First-principles data

formula	symmetry	case	method	remark	result
K5RbBr6	Cm	-	GW (G0W0 from PBE)	-	theoretical electronic band gap 6.60 eV
GaSb (gallium(III) antimonide)	-	W_Ga, 1-in-16 replacement	DFT (PBEsol)	doubtful: a missing or small moment may come from starting with too little spin, or none	substitution energy 4.01 eV
Ga2AlAsTe3	Cm	-	r2SCAN meta-GGA	-	incompressibility 40 GPa
V4SiSb2	I4/mcm	(101) surface, 6.3 Å slab	WC	-	work function 4.29 eV